Calculated properties

Crystal	Space group	System	Functional	Remark	Surface energy [J/m2]
Sn₂Cu₂Pd(112̄0) surface	P6̄m2, hexagonal	8.8 Å thick	HSE06	doubtful: it includes the strain energy of another functional's geometry	0.80